Calculated properties

At the HSE03 level, the (010) face of TiSi2C3 in Imm2, #44 (film thickness 9.6 Å) shows a calculated lowest direct bandgap of 0.859 eV.

According to optB88-vdW, the (110) face of Sr2MgBi2 in Cmc21, #36 (film thickness 4.7 Å) has a calculated lowest direct bandgap of 1.178 eV.

According to HSE06, the (010) surface of YbBr2 in Pnnm (10.2 Å film) (remark: 4f levels left out) has a calculated lowest direct bandgap of 5.601 eV.

At the LDA level, the (010) surface of Ge2Si2C in Cm (7.2 Å film) (remark: doubtful: the gap is so narrow that the bands may be crossed or inverted) shows a calculated lowest direct bandgap of 0.196 eV.

At the HSE06 level, the (100) face of MgZnSe2 in Pmn21, #31 (film thickness 8.2 Å) shows a calculated lowest direct bandgap of 3.326 eV.

At the r2SCAN level, the (110) surface of BaSrSi in F-43m (10.9 Å film) shows a calculated lowest direct bandgap of 0.487 eV.

According to HISS, PbSnSe2 in R3m, #160 has a calculated lowest direct bandgap of 1.178 eV.

At the HISS+SOC level, Cs2PdH2 in Pnnm shows a calculated lowest direct bandgap of 2.695 eV.

At the r2SCAN+D3(BJ)-ATM level, the (100) face of Mg2CdZn2S5 in I-4m2, #119 (film thickness 5.9 Å) shows a calculated lowest direct bandgap of 2.772 eV.

At the HISS level, a (100)-cut slab of SrSiAs2O8 (~12 Å thick, indexed on the ordered crystal's axes) shows a calculated lowest direct bandgap of 0.215 eV.

At the sX-LDA level, Rb2KRhCl6 in P-3m1, #164 shows a calculated lowest direct bandgap of 3.724 eV.

According to HISS, the (010) face of RhNbO4 in P2/c, #13 (film thickness 5.7 Å) has a calculated lowest direct bandgap of 3.791 eV.

According to HSE06, the (11-20) face of LiAuH2 in R-3m, #166 (film thickness 14.1 Å) (remark: doubtful: the k-points may have missed a band edge, or a crossing of bands) has a calculated lowest direct bandgap of 1.695 eV.

At the r2SCAN+D3(BJ) level, the (11-20) surface of CdHg3ZnTe5 in R3m (4.5 Å film) shows a calculated lowest direct bandgap of 1.866 eV.

According to HSE12+SOC, the (100) face of LaO2 in Immm, #71 (film thickness 11.1 Å) has a calculated lowest direct bandgap of 2.897 eV.

According to HSE06, the (100) face of stannite-type Cu2HgGeTe4 (film thickness 12.3 Å) has a calculated lowest direct bandgap of 0.758 eV.